r2SCAN+rVV10 run on Pb2Bi2O2S3 (space group C2/m) finished: magnetic moment = 0.0 μB/atom
r2SCAN run on wurtzite cadmium(II) selenide (space group No. 186) finished: magnetic moment = 0.0 μB/atom
r2SCAN+U+rVV10 run on Mn3Ni2O8 (space group No. 12) finished: magnetic moment = 0.4 μB/atom
r2SCAN run on ErHPo (space group No. 187) (remark: 4f moments left out) finished: magnetic moment = 0.0 μB/atom
r2SCAN run on Ca2LaO6Sb (space group No. 14) finished: magnetic moment = 0.0 μB/atom
r2SCAN run on Ho2MnOs3 (space group R-3m) (remark: 4f moments left out) finished: magnetic moment = 0.5 μB/atom
r2SCAN run on SbO(PO4) (space group C2/c) finished: magnetic moment = 0.0 μB/atom
r2SCAN run on GdO3RbZn (space group No. 63) finished: magnetic moment = 0.0 μB/atom
vdW-DF3-opt2 run on Ba2CuPd (space group No. 194) finished: magnetic moment = 0.0 μB/atom
r2SCAN+U run on Li3Ti2V3O10 (space group P-1) finished: magnetic moment = 0.0 μB/atom
r2SCAN run on Sc3Se3S (space group Cm) finished: magnetic moment = 0.0 μB/atom
r2SCAN run on As4Fe3Ni (space group No. 6) finished: magnetic moment = 0.2 μB/atom
r2SCAN+rVV10 run on Zn4BeS5 (space group I-4m2) finished: magnetic moment = 0.0 μB/atom
r2SCAN+rVV10 run on double perovskite calcium magnesium tungstate finished: magnetic moment = 0.0 μB/atom
r2SCAN run on Pr2C2H (space group No. 12) (remark: 4f moments left out) finished: magnetic moment = 0.0 μB/atom
r2SCAN+rVV10 run on I6Na2RbY (space group No. 5) finished: magnetic moment = 0.0 μB/atom
r2SCAN+rVV10 run on GaPSc2 (space group No. 63) finished: magnetic moment = 0.0 μB/atom
r2SCAN run on Al3Ho2Si2 (space group No. 12) (remark: 4f moments left out) finished: magnetic moment = 0.0 μB/atom
r2SCAN+rVV10 run on BaCuLaSe3 (space group No. 62) finished: magnetic moment = 0.0 μB/atom
HSE06 run on Al4O8Ti (space group No. 12) finished: magnetic moment = 0.0 μB/atom
r2SCAN run on Rh2Sr5 (space group No. 15) finished: magnetic moment = 0.0 μB/atom
r2SCAN run on Ag6MgSn (space group No. 25) finished: magnetic moment = 0.0 μB/atom
r2SCAN run on full-Heusler Cu2MnSn finished: magnetic moment = 1.0 μB/atom [measured: saturation moment per atom = 1.02 μB (printed as average moment per Mn atom)]
r2SCAN run on B2CPu (space group No. 166) (remark: the magnetic order is undecided) finished: magnetic moment = 0.4 μB/atom